First-principles data

| compound | symmetry | case | theory | solution enthalpy ΔH_sol of tin [eV] | solution energy of Sn referenced to its chemical potential at saturation [eV] | V(cell with one Sn solute) − V(pristine cell) [Å³] |
|---|---|---|---|---|---|---|
| KGe3Si2 | C2/m | dilute-limit Sn incorporation | r2SCAN | 0.06 | 0.23 | 10.2 |